Rb2Cu2ThS4 [C2/m] by DFT-HSE06 → computed least direct gap 1.98 eV, computed band gap with spin-orbit coupling 1.97 eV, computed least direct gap with spin-orbit coupling 1.97 eV
SrIn2Se4 [I422] by r2SCAN+rVV10 shifted to the HSE06 gap → refractive index at long wavelengths 2.53, electronic permittivity 6.41, refractive index at 589 nm 2.75, birefringence at long wavelengths 0.221, birefringence at 589 nm 0.291, onset of direct absorption at 1 per μm 2.71 eV
SrY5 [Amm2] by DFT-r2SCAN → electrons per atom (filled shells, Y 4d) 2.0, band centre from the Fermi level (filled shells, Y 4d) -0.88 eV
Rb6Si10O23 [P-62m] by DFT-r2SCAN → energy above hull 19 meV/atom, cohesive energy 5.80 eV/atom, density 2.97 g/cm³